Simulation summary

Crystal, Case, Theory, Remark, EIS relative to neutral site + free H atom [eV], Transition-state energy relative to the neutral site plus a free H atom [eV], "Relative energy of the final state, neutral site plus free H atom as reference [eV]"
near-interfacial oxygen vacancy in the SiO2/Si(110) system, "5.0 Å into the amorphous SiO2 from interface 1, total charge 0, reaction: Si-Si + a free H atom → Si• + H-Si, or a bridge of H", LC-ωPBE, one path at one site in one model; not checked against measurements, 0.11, 1.61, -1.50